r2SCAN ΔSCF on r2SCAN+rVV10 geometries predicts that a Br atom (in Br2HHfO; bonded to Hf, and to Hf of the surface) of the adsorbed product of the step O-HfBr3* + H2O → O-HfBr2(OH)* + HBr (earlier: HfBr4 binds at O-H and loses Br as HBr) on hydroxylated monoclinic HfO2(-111), with 2.3 terminal OH and 2.3 bridging OH per nm² (coverage 0.76 per nm²) (remark: not checked against measurements; the product may have lower forms) has a Br 3d5/2 core-level shift (CLS) from the line of Br bound to Hf in gas-phase HfBr<sub>4</sub> of -2.28 eV, a ΔBE_initial(Br 3d5/2) vs. Br bonded to Hf in HfBr<sub>4</sub>(g) of -1.21 eV and a screening contribution to the Br 3d5/2 binding energy shift with respect to Br bound to Hf in gaseous HfBr<sub>4</sub> of -1.07 eV.
LAK on r2SCAN geometries gives a Zn atom (bonded to 3 O; to 4 O without the defect; 1.77 Å from the defect) at an O vacancy with one H 4.1 Å away (charge -1; as H on metal; the missing O was bonded to 1 In and 3 Zn; the metals nearest to the vacant site are In at 1.4 Å, Zn at 1.8 Å, Zn at 2.1 Å, Zn at 2.7 Å and Zn at 3.3 Å) in amorphous In-Zn mixed oxide with a molar In-to-Zn ratio of 1:3 (remark: such values missed their lab check; a learned potential made the glass; it may ionize in a larger cell; metals trap two of the electrons, and in HSE06 such forms are almost never as stable as charge +1; the sign means little, as η is near 1) a nuclear quadrupole coupling constant C_Q of ⁶⁷Zn of -15.0 MHz.
PBEsol ΔSCF on r2SCAN+rVV10 geometries gives a C atom (bonded to 3 H and C; 1.8 Å above the adsorbate-free surface's top heavy atom; one of 2 alike) of intact adsorbed GaEt3 on (0001) surface of β-Si<sub>3</sub>N<sub>4</sub> with OH and NH coverages of 6.0 and 6.0 nm⁻² (0.67 nm⁻² coverage) (remark: its lab check passed, but had no case like this; the surface is metastable, as it has a lower form) a C 1s binding energy (referenced to the vacuum level of the adsorbate-free surface, calibrated to one measured line) of 289.52 eV.
r2SCAN-D4/SMD//B3LYP-D4 gives Ga–N bond oxidation in GaCl<sub>2</sub>(H<sub>2</sub>O)-NH<sub>2</sub> (GaN cluster model) by aqueous Br<sub>2</sub> (microsolvated by 3 additional H2O, c(etchant) = 1 mol/L, oxidation in multiple steps) (remark: this method missed its lab check; the vibrations don't confirm a saddle; includes the metal's uptake of water; the metal may hold too few waters) a free energy of the second transition state (Br–Br bond breaking) with respect to the isolated reactants at 25 °C of 56.9 kJ mol⁻¹ and a ΔG(isolated reactants → Ga–N cleavage TS4) at 25 °C of 45.2 kJ mol⁻¹.
r²SCAN predicts that a substitutional Ni impurity at the Zr site in monoclinic zirconium dioxide (spin-polarized, total moment 2 μB at charge state +2 and 1 μB at charge state +1, not the lowest-energy structure but a metastable one at charge state +1) (remark: the same atoms are lower as another defect; one charge would lose its carrier to a band; from an extrapolated curve; such values missed their lab check) has a lattice relaxation energy in charge state +2, starting from the relaxed structure of charge state +1 of 0.60 eV and an electron–phonon coupling strength (Huang–Rhys factor) in charge state +2, from the geometry of charge state +1 of 14.
r2SCAN+rVV10 predicts that one Xe atom in a-SiO<sub>2</sub> (normal density, bond-switching model) (at one cell's bottleneck, in a ring of 8 Si and 8 O atoms, centred 2.06 Å from the nearest atom of the undisturbed glass, closest contact Xe to O 2.81 Å) (remark: the glass is a bond-switching model) has a distance covered in the barrier-crossing hop of 6.2 Å, a largest net atomic displacement in the glass network on barrier crossing of 0.2 Å, an energy barrier for that single jump from its higher-energy side at coarser settings of 2.54 eV and a single-hop migration barrier from the deeper site (coarser settings) of 2.61 eV.
RPBE gives Ru on the Al site at the Σ3 (111)[1-10] symmetric tilt grain boundary of CsCl-type NiAl (with 1.76 solute atoms per square nanometre) (remark: not checked against measurements) an E<sub>seg</sub> (best site, relative to the matching site in bulk NiAl, negative if bound) of -0.47 eV.
collision-limit rate theory on CCSD(T)//ωB97X-D3(BJ) predicts that WH<sub>3</sub>Cl<sub>2</sub> + BH<sub>3</sub> → WH<sub>4</sub>Cl + BH<sub>2</sub>Cl (gas-phase ligand exchange) (remark: not checked against measurements; no saddle was found, and the real rate may be far lower; the pair may be trapped as a complex; strong spin-orbit coupling is left out) has a log10 k<sub>∞</sub> at 100 °C (upper limit, k<sub>∞</sub> in cm³ molecule⁻¹ s⁻¹) of -16.4, a log10 k<sub>∞</sub> at 200 °C (upper limit, k<sub>∞</sub> in cm³ molecule⁻¹ s⁻¹) of -14.7, a log10 k<sub>∞</sub> at 300 °C (upper limit, k<sub>∞</sub> in cm³ molecule⁻¹ s⁻¹) of -13.5 and a log10 k<sub>∞</sub> at 400 °C (upper limit, k<sub>∞</sub> in cm³ molecule⁻¹ s⁻¹) of -12.7.
r2SCAN with HSE06 band edges predicts that a substitutional In impurity at the Ti site in rhombohedral BTO (R3m, rhombohedral) (under the most favourable growth conditions for the dopant, Δμ_In = -2.98 eV and Δμ_Ti = -8.9 eV relative to the elemental phases) (remark: not checked against measurements) has a charge-state +1 formation energy (E<sub>F</sub> at the VB maximum) of 0.75 eV, a charge-state -1 formation energy (E<sub>F</sub> at the VB maximum) of 1.53 eV and a formation energy (E<sub>F</sub> = E<sub>g</sub>/2) of -0.45 eV.
PBEsol on HSE06 geometries gives Ge on Al's site next to N on O's site in α-Al2O3 (R-3c) (charge +1, spin 1/2, about C1 symmetry, nucleus: Ge with 1 N at 1.85 Å and 5 O at 1.85 to 1.99 Å, part of the defect, 1.85 Å from the atom with the most spin) a C<sub>Q</sub>(⁷³Ge) of 33.9 MHz and a N↑ − N↓ in the atom's Voronoi cell of -0.002 electrons.
GGA-PBEsol predicts that the Σ = 5 (210) symmetric tilt boundary about [001] in fcc copper decorated with substitutional silver (one Ag atom per 0.14 nm² of GB area, tension normal to the GB at 0 K, lateral lattice parameters fixed, 30-site bicrystal, minimum width 3.6 Å, GB spacing 12 Å) (remark: not checked against measurements) has a change in ideal tensile strength relative to the clean grain boundary of -17.7 %.
LAK ΔSCF on r2SCAN geometries gives an O atom (neighbours Ga at 2.00 Å (which has 5 O), Zn at 2.01 Å (4 O), In at 2.06 Å (4 O), Zn at 2.06 Å (4 O); 1.72 Å from the defect) at an O vacancy (charge +2; the missing O was bonded to 2 In and 2 Zn; nearest metals Zn at 2.2 Å, In at 2.2 Å, Zn at 2.6 Å, In at 2.6 Å and Ga at 3.3 Å) in amorphous In-Ga-Zn oxide (In:Ga:Zn = 5:1:6) (remark: not checked against measurements; a learned potential made the glass; without the cell's charged background, about 0.2 eV higher per unit of positive charge) an O 1s XPS binding energy shift vs. the mean over O atoms in the defect-free film of 1.26 eV.
r2SCAN on r2SCAN+rVV10 geometries gives 2H-phase MoSe<sub>2</sub> (P63/mmc) with 4.17% Re-for-Mo substitution (dopant concentration 6.7×10²⁰ cm⁻³) (layered bulk, neutral dopants in a periodic supercell, undoped r2SCAN+rVV10 lattice parameters, without SOC) (remark: the same calculation in HSE06 missed its lab check) an electron effective mass from the plasma frequency (undoped host, rigid bands, same n) of 0.677 m_e and a ħω_p (unscreened, undoped host in the RBA, equal electron density) of 1.17 eV.
LDA predicts that O-deficient orthorhombic Pca2_1 ZrO<sub>2</sub> with uncompensated vacancies on 3.12% of the O sites ((001) film at 0% biaxial strain, Zr32O62 cell, lowest unconstrained path found for polarization reversal in 32 formula units) (remark: not checked against measurements; a path that begins at a vacancy wasn't tried) has a polarization reversal barrier of 34.4 meV per formula unit.
LAK on r2SCAN geometries gives an O atom (bonded to 2 In and 1 Ga; 3.89 Å from the defect) at interstitial H (charge -1; as a hydroxyl; nearest metals Ga at 2.3 Å, Ga at 2.4 Å, In at 2.7 Å, In at 2.8 Å and In at 3.0 Å) in a-InGaZnO (In:Ga:Zn = 2:3:1) (remark: such values missed their lab check; a learned potential made the glass; metals trap two of the electrons, and in HSE06 such forms are almost never as stable as charge +1; includes a lasting rearrangement of the glass) a ¹⁷O C_Q of 3.32 MHz.
HSE06 at r2SCAN's lattice gives the Al-vacancy pair (Al<sub>Ga</sub>–V<sub>Ga</sub>) in IGZO (InGaZnO<sub>4</sub>) (P2/m, monoclinic) (Ga and Zn ordered in rows, charge -3, C1 symmetry, local vibrational mode: the highest of 2 found about its light atoms, mainly a stretch of O-Al) (remark: its lab check passed, but had no case like this) a harmonic vibrational frequency of 822 1/cm.
r2SCAN+rVV10 predicts that OH/H-terminated GaN(10-10) (OH on every top Ga, H on every top N) with 2.0 OH nm⁻² exchanged for Cl (0.99 nm² supercell) has a q_Cl from Bader charge analysis, averaged over added Cl with 1 Ga in the first coordination shell of -0.63 e and an average Cl–Ga bond length of added Cl bonded to 1 Ga of 2.181 Å.
HSE gives the N-W pair (N<sub>S</sub>–W<sub>Mo</sub>) in molybdenite (molybdenum disulphide) (P6<sub>3</sub>/mmc, hexagonal) (2H structure with measured lattice constants, Cs-symmetric defect in charge state -1) a d(N–W) at the defect of 1.990 Å.
LDA on r2SCAN+rVV10 geometries predicts that a shorted FeCAP made of (111)-oriented Pca21 Hf<sub>0.5</sub>Zr<sub>0.5</sub>O<sub>2</sub> and Ru(0001) electrodes (6 cation planes thick, ordered alloy, hcp Ru strained to fit the film, abrupt single-domain model, polarization relative to cubic fluorite, Ta replacing the metal in the top electrode's first plane, P pointing away from the top interface) (remark: not checked against measurements; an electrode reconstructed) has a ΔΦ<sub>B</sub>,n,top relative to the unmodified interface of -0.51 eV.
HSE06 on r2SCAN geometries gives an In atom (neighbours O at 2.07, 2.13, 2.17, 2.18, 2.33 and 2.45 Å; nearest metal Ga at 3.00 Å; 3.94 Å from the defect) at interstitial H (charge +1; as a hydroxyl; nearest metals Ga at 2.3 Å, Ga at 2.6 Å, In at 2.7 Å, Zn at 3.2 Å and In at 3.2 Å) in a-InGaZnO (In:Ga:Zn = 4:1:1) (remark: such values missed their lab check, which had only other elements; a learned potential made the glass; the sign means little, as η is near 1) a ¹¹⁵In NMR quadrupolar coupling parameter C_Q of 248 MHz and a quadrupole asymmetry parameter η of 0.99.
HSE gives a substitutional Nb impurity at the Ge site in Ge<sub>4</sub>SeS<sub>3</sub> (P-1, triclinic) (ordered compound, not a random alloy, Wyckoff site 2i, 3 × S at d<sub>avg</sub> = 2.44 Å) (remark: a charge may not be stable) a highest thermodynamically stable charge state of 2 e and a lowest charge state that is stable of -2 e.
optB86b-vdW gives a GaSe-type In<sub>2</sub>SeTe homobilayer with Te-terminated inner faces, Se-terminated outer faces and In pairs mid-layer, sliding from the AbbA BccB to the AbbA CaaC stacking (site order: bottom to top, uppercase = anion) (remark: not checked against measurements; sensitive to the choice of valence shells) a shear domain wall energy (Frenkel-Kontorova model) of 0.643 eV/nm, an energy per unit length of a tensile strain soliton (FK model) of 1.058 eV/nm and a width of a tensile domain wall in the Frenkel–Kontorova model of 5.38 nm.
optB88-vdW//rev-vdW-DF2 gives Rh(CH<sub>2</sub>CHCH<sub>2</sub>)(CO)<sub>2</sub> adsorbed on Si-terminated MnP-type RhSi(011) (axes b < a < c) precovered with 7.6 I per nm² (supercell area of 1.58 nm²) (remark: the same calculation in rev-vdW-DF2 missed its lab check on clean surfaces; an adsorbed state may be short-lived) an adsorbate binding energy (negative = attractive) of -0.76 eV.
harmonic transition-state theory on optB88-vdW//rev-vdW-DF2 predicts that the reaction of adsorbed MeCp with adsorbed O to give cyclo[C(CH<sub>2</sub>)CHCHCHCH]* and OH* on Rh(100) (remark: the same calculation in rev-vdW-DF2 missed its lab check on barriers) has a lg(k<sub>f</sub>/s⁻¹) at 200 °C, site-normalised, unit coverages of 4.5, a lg(k<sub>f</sub>/s⁻¹) at 300 °C, site-normalised, unit coverages of 5.8, a lg(k<sub>f</sub>/s⁻¹) at 400 °C, site-normalised, unit coverages of 6.7 and a log10 of the reverse reaction rate per site in s⁻¹ at unit coverages and 300 °C of 3.6.
LAK on r2SCAN geometries predicts that a Zn atom (bonded to 4 O; 3.90 Å from the defect) at an O vacancy (charge +2; the missing O was bonded to 1 Ga and 2 Zn; nearest metals Ga at 1.9 Å, Zn at 2.6 Å, Zn at 3.0 Å, Ga at 3.0 Å and Zn at 3.6 Å) in amorphous Ga-Zn mixed oxide with a molar Ga-to-Zn ratio of 1:2 (remark: such values missed their lab check; a learned potential made the glass) has a nuclear quadrupole coupling constant C_Q of ⁶⁷Zn of -29.3 MHz.
optB88-vdW//rev-vdW-DF2 gives adsorbed H atom on O-precovered Ir(211), O precoverage 5.5 × 10¹⁴ cm⁻² (supercell area of 1.09 nm²) (remark: the same calculation in rev-vdW-DF2 missed its lab check on clean surfaces) a ΔE<sub>f</sub> (vs. H<sub>2</sub>(g)) of -0.39 eV and an adsorption energy relative to that on the clean surface (positive = destabilized) of 0.33 eV.
r2SCAN+rVV10 predicts that m-phase ZrO<sub>2</sub> (P21/c) containing strontium at 6.25% and tungsten at 6.25% of all cations (zero pressure, one Zr<sub>28</sub>Sr<sub>2</sub>W<sub>2</sub>O<sub>64</sub> SQS) has a unit-cell angle β of 98.8 ° and a volume/cation of 35.35 Å³.
r2SCAN+rVV10 + spin-orbit coupling gives H_ad–Ni_W complex, free-standing 2H-phase WSe<sub>2</sub> single layer (remark: such values missed their lab check) an ε(0/+1) − E<sub>v</sub> of 0.03 eV, an E<sub>c</sub> − ε(0/+1) of 1.39 eV, an ε(+1/0) vs. vacuum of -5.06 eV, an ε(-1/0) − E<sub>v</sub> of 0.83 eV, an E<sub>c</sub> − ε(-1/0) of 0.58 eV and an ε(0/-1) vs. vacuum of -4.26 eV.
r²SCAN predicts that an O atom (bonded to 2 In and 2 Ga; 3.99 Å from the defect) at an O vacancy holding one H (charge -1; as H on metal; the missing O was bonded to 2 In and 2 Ga; nearest metals Ga at 1.7 Å, Ga at 1.9 Å, In at 2.9 Å, In at 3.4 Å and In at 3.4 Å) in a-InGaZnO (In:Ga:Zn = 3:2:1) (remark: not checked against measurements; a learned potential made the glass; it may ionize in a larger cell; metals trap two of the electrons, and in HSE06 such forms are almost never as stable as charge +1; includes a lasting rearrangement of the glass; without the cell's charged background, about 0.2 eV higher per unit of positive charge; with the core hole its sign may differ) has an initial-state oxygen 1s core-electron binding energy minus its mean value in the film without defects of 0.55 eV and a defect-induced initial-state shift in the O 1s binding energy of the same atom of 0.20 eV.
LAK on r2SCAN geometries predicts that a Ga atom (bonded to 5 O at 1.82 to 2.20 Å) in a-InGaZnO (In:Ga:Zn = 2:1:2) (quenched, defect-free, sample ID 7) (remark: such values missed their lab check; a learned potential made the glass; the sign means little, as η is near 1) has a ⁷¹Ga C_Q of -14.6 MHz.
PBEsol on HSE06 geometries predicts that the F-O pair (F<sub>i</sub>–O<sub>i</sub>) in zinc-blende SiGe (F-43m, cubic) (an ordered alloy, charge 0, spin 1/2, about Cs symmetry, nucleus: Si with 4 Ge at 2.38 to 2.40 Å, 2.38 Å from the atom with the most spin) (remark: this charge is never the stable one; sensitive to the k-mesh) has a N↑ − N↓ in the atom's Voronoi cell of 0.037 electrons.
ωB97M-V//r2SCAN+rVV10 predicts that the reaction O-H* + O-Ti(OMe)3* → (O)2Ti(OMe)2* + MeOH (later ligand exchange; following O-H* + Ti(OMe)4 → O-Ti(OMe)3* + MeOH; the grafted Ti is bonded to one O and one OH of the surface) on hydroxylated anatase TiO2(001), with 4.7 terminal OH per nm² (1.28 nm² cell) (remark: r2SCAN+rVV10 missed its lab check on barriers; may be largely strain; other bonds change too) has a maximum uphill energy along the full pathway through desorption, from any state to any later one of 1.14 eV.